r2SCAN predicts that yttrium orthoaluminate (No. 26) has a net magnetic moment of 0.00 μB per atom.

r2SCAN predicts that SnIrSr (No. 189) has a net magnetic moment of 0.00 μB per atom.

PBE predicts that cupric oxide (No. 180) has a net magnetic moment of 0.00 μB per atom.

PBE predicts that Ag6TlTe3 (No. 173) has a net magnetic moment of 0.00 μB per atom.